DFT results

Compound & Space group & Method & Result \\
\hline
Na3Pb2USe6 & C2/m, monoclinic & hybrid DFT (HSE06) & calculated direct band gap 1.79 eV \\
CuNb$_4$Se$_8$ & #12 & r2SCAN+rVV10 & L* 68; color coordinate a* -2; CIELAB b* -3; chroma (C*$_{ab}$) 3 \\
NbPo2 & R3m & r2SCAN+rVV10 & magnetic moment per atom 0.32 Bohr magnetons per atom \\
RbIn$_4$Br$_5$ & #87 & r2SCAN+rVV10 shifted to the HSE06 gap & refractive index in the long-wavelength limit 2.26; clamped-ion dielectric permittivity ε(∞) 5.11; RI at 589 nm 2.53; Δn (long-wavelength limit) 0.040; birefringence at 589 nm 0.119; direct-transition absorption onset at α = 1 × 10⁴ cm⁻¹ 2.26 eV \\
ZnAuF$_6$ & #14 & DFT (r2SCAN) & elastic constant C$_{11}$ 46.3 GPa; elastic constant C$_{12}$ 34.8 GPa; elastic constant C$_{13}$ -1.0 GPa; elastic constant C$_{22}$ 62.2 GPa; elastic constant C$_{23}$ 5.5 GPa; elastic constant C$_{33}$ 109 GPa \\
AgFe$_2$Cl$_8$ & #12 & r2SCAN+U+rVV10 & largest on-site spin moment (sphere-integrated) 3.83 μ_B \\
Sc2Ni2Zn3 & C2/m & DFT (r2SCAN) & V/N 15.1 Å³/atom \\
BaSrSn$_2$ & #63 & DFT (r2SCAN) & Ba 5p electron count per atom (filled states) 6.0; occupied Ba 5p band center relative to the Fermi level -14.10 eV; Sn 5s electron count per atom (filled states) 1.6; occupied Sn 5s band center relative to the Fermi level -7.13 eV; Sn 5p electron count per atom (filled states) 3.6; occupied Sn 5p band center relative to the Fermi level -1.83 eV \\